First-principles data

Within r²SCAN+rVV10, AcH2At (P-3m1) is found to have a m$_{n}$* parallel to the (001) plane of 0.80 m₀ and an electron effective mass along c of 0.68 m₀.
BaYAu$_{2}$Ge$_{2}$ (P$\bar{3}$m1, No. 164) was studied in r2SCAN, where its 400–700 nm absorption cross section per volume of a sphere in water in the small-particle limit equals 20 μm²/μm³ and its 700–1350 nm absorption cross section per volume of a sphere in water in the small-particle limit equals 5.7 μm²/μm³.